crystal  space group  case  functional  result
cubic Ba2IrPtO6  #225  -  LAK  heat of formation -1.7 eV per atom
monoclinic SrAuO2  #12  uniaxial [010] strain of -1%  MS-B86bl  energy relative to the unstrained structure 0.793 meV/atom; uniaxial stress (tension positive) -1.374 GPa